{"compound": "MAX-phase GaV₂C", "system": "Al on the vanadium site (Al_V), sublattice concentration 1/16", "method": "r²SCAN", "cell parameter a [angstrom]": 2.916, "unit-cell edge length c [angstrom]": 12.84, "average distance from the dopant site to its 3 nearest neighbors [angstrom]": 2.052, "volume change per atom [%]": 0.474}
{"compound": "ReVMo₂Te₈", "space_group": "No. 25", "method": "r2SCAN+rVV10", "ΔH_f [eV atom⁻¹]": -0.21}